an isolated neutral Be–Zr atom pair (lowest electronic state obtained, classical binary collision, repulsive part of the potential only, energy in the centre-of-mass frame) was studied in scalar-relativistic r2SCAN (remark: not checked against measurements), where its diffusion cross-section Q⁽¹⁾ at E = 100 eV equals 2.27 Å², its diffusion cross-section Q⁽¹⁾ at E = 300 eV equals 1.21 Å², its diffusion cross-section Q⁽¹⁾ at E = 1000 eV equals 0.526 Å² and its diffusion cross-section Q⁽¹⁾ at E = 3000 eV equals 0.208 Å².